At the r2SCAN+rVV10 level, tetragonal (P42/nmc) Hf0.5Zr0.5O2 with Si on 6.25% of the cation sites (clamped to the polar phase's (001) plane at +1% biaxial strain, in its own lowest orientation, one quasi-random Hf15Zr15Si2O64 cell) (remark: the tetragonal cell is distorted, and is tetragonal only on average) shows a mean BEC of Si of 3.91 e, a mean BEC of Hf of 5.19 e, a mean BEC of Zr of 5.27 e and a mean BEC of O of -2.58 e.